Crystal, Case, Theory, Remark, Result
the aqueous equilibrium [MoO(OH)3(H2O)] + H4SiO4 ⇌ [MoO(H3SiO4)(OH)2(H2O)2], "ligand, in any protonation state: silicate", PBE0-D3(BJ)/SMD//B3LYP-D4 with 12 explicit outer waters, "not checked against measurements, and ωB97M-V/SMD's mean absolute error on binding constants is 2.5 log units", log10 of the equilibrium constant at 25 °C -1.9
binding of neutral C5H8O2 to [Zr(C5H7O2)(OH)3(H2O)] in water yielding [Zr(C5H7O2)2(OH)2] and 2 H2O, "ligand, in any protonation state: acetylacetonate", LC-ωPBE-D3(BJ)/SMD//B3LYP-D4 with no outer waters, "not checked against measurements, and ωB97M-V/SMD's mean absolute error on binding constants is 9.3 log units", log10 of the equilibrium constant at 25 °C 4.3
[Hf(OH)2(H2O)6]²⁺ + C6H6O3 = [Hf(C6H5O3)(OH)(H2O)4]²⁺ + 3 H2O (aqueous), "ligand, in any protonation state: maltolate", r²SCAN-D4/SMD//B3LYP-D4 with 12 explicit outer waters, "not checked against measurements, and ωB97M-V/SMD's mean absolute error on binding constants is 2.5 log units", log10 of the equilibrium constant at 25 °C 11.2
aqueous ligand-exchange step [Ge(OH)5]⁻ + C7H6O3 = [Ge(C7H4O3)(OH)3]⁻ + 2 H2O, "ligand, in any protonation state: salicylate", ωB97M-V/SMD//B3LYP-D4 with 12 explicit outer waters plus a DLPNO-CCSD(T) correction found without them, "not checked against measurements, and ωB97M-V/SMD's mean absolute error on binding constants is 2.5 log units", log10 of the equilibrium constant at 25 °C 8.6
formation of [NbO(C3H2O4)(C3H3O4)(H2O)2] and H2O from [NbO(C3H2O4)(OH)(H2O)2] and C3H4O4 in aqueous solution, "ligand, in any protonation state: malonate", ωB97M-V/SMD//B3LYP-D4 with 12 explicit outer waters, "not checked against measurements, and ωB97M-V/SMD's mean absolute error on binding constants is 2.5 log units", log10 of the equilibrium constant at 25 °C 0.7; standard Gibbs energy of reaction at 25 °C -4.2 kJ/mol
formation of [WO3(C2H4NO2)(C2H5NO2)]⁻ and H2O from [WO2(C2H4NO2)(OH)2]⁻ and C2H5NO2 in aqueous media, "ligand, in any protonation state: glycinate", r²SCAN-D4/SMD//B3LYP-D4 with 12 explicit outer waters, "not checked against measurements, and ωB97M-V/SMD's mean absolute error on binding constants is 2.5 log units", log10 of the equilibrium constant at 25 °C -0.4
ligand exchange [VO(C6H5O2)(OH)(H2O)2]⁺ + C6H6O2 → [VO(C6H5O2)2(H2O)2]⁺ + H2O in water, "ligand, in any protonation state: catecholate", ωB97M-V/SMD//B3LYP-D4 with 12 explicit outer waters, "not checked against measurements, and ωB97M-V/SMD's mean absolute error on binding constants is 2.5 log units", log10 of the equilibrium constant at 25 °C -1.7; standard Gibbs energy of reaction at 25 °C 9.9 kJ/mol
binding of neutral C4H6O4 to [Zr(OH)4(H2O)2] in water yielding [Zr(C4H4O4)(OH)2(H2O)2] and 2 H2O, "ligand, in any protonation state: succinate", DLPNO-CCSD(T)/CBS//B3LYP-D4 plus ωB97M-V/SMD solvation with no outer waters, "not checked against measurements, and ωB97M-V/SMD's mean absolute error on binding constants is 9.3 log units", log10 of the equilibrium constant at 25 °C 7.3